At the r²SCAN level, Sr<sub>7</sub>Pd<sub>5</sub>Pt<sub>12</sub> (space group P-43m) shows a net magnetic moment μ of 0.00 μB per atom.

At the r2SCAN+U level, MgNiO<sub>2</sub> (space group P4/mmm) shows a net magnetic moment μ of 0.00 μB per atom.